Calculated properties

Q: What does DFT (r2SCAN) give for the (112) surface of TiCuAuIn (I-4m2)?
A: The adsorption energy of whole H2 in r2SCAN is -0.41 eV.

Q: What does the study of a defect (r²SCAN+rVV10, against HSE06's band edges, with one trapped carrier's self-interaction removed) give for Ge on As's site in Al3AsS3 (Cmc21)?
A: The defect's formation energy in mid-gap, under the growth that favours it is 1.05 eV.

Q: What does r²SCAN+rVV10 give for Hg2CdZn2Be3Te8 (P-4)?
A: The bulk modulus is 51 GPa.

Q: What does hybrid DFT (HSE06) give for ST12 Ge?
A: The net moment is 0.00 μB/atom.

Task: estimate the DFT (r2SCAN) result for Al2Te3 (P42/mnm, No. 136).
Answer: theoretical least direct gap 1.43 eV
Experimentally, Al2Te3 (wurtzite, P63mc) has an optical gap of 2.2 eV (300 K).

Task: estimate the r²SCAN+rVV10 result for Sr10Sb2Te7 (Cmcm, No. 63).
Answer: net moment 0.00 μB/atom

Task: estimate the DFT (r2SCAN) result for Y3NiPd (C2/m, No. 12).
Answer: volume 23.7 Å³/atom

Q: What does DD-RSH-CAM, as a correction to r²SCAN+rVV10 give for BaCu2O4(100) surface (Pnma, No. 62)?
A: The ionisation energy by DD-RSH-CAM is 7.81 eV and the electron affinity by DD-RSH-CAM is 2.92 eV.

Q: What does DFT (r2SCAN) give for a neutral Se vacancy (VSe) in Na3LiMo6Se8 (P1, No. 1) (μ_Se at the Se-rich limit)?
A: The defect formation energy is 3.30 eV.

Q: What does r²SCAN+rVV10 give for BaB2O4(11-3) surface (P21/c, No. 14)?
A: The surface energy is 0.87 J/m2.

Task: estimate the DFT (r2SCAN) result for LuMg2Rh2 (I4/mmm, No. 139).
Answer: shear modulus 49 GPa and Young's modulus 125 GPa

Q: What does DFT (r2SCAN) give for the (021) surface of Os2Ga5Si (C2/m)?
A: The surface energy is 1.14 J/m2.

Task: estimate the derived from a search for surface states (r²SCAN+rVV10) result for HoOCl (P4/nmm, No. 129) (remark: 4f levels left out).
Answer: share of the crystal's semilocal gap that the face keeps 97 %

Task: estimate the DFT (r2SCAN) result for PdRhSe2S2(010) surface (Pca21, No. 29).
Answer: surface energy 0.07 J/m2

Q: What does DFT (r2SCAN) give for CsTa13GaBi4 (Pmmm, No. 47)?
A: The density is 12.56 g/cm³, the energy above competing phases is 63 meV/atom, the cohesive energy is 6.16 eV/atom and the states at Fermi level is 0.75 per eV per atom.

Q: What does DFT (r2SCAN) give for alpha-PbO2-type GeO2(001) surface?
A: The surface energy is 1.53 J/m2.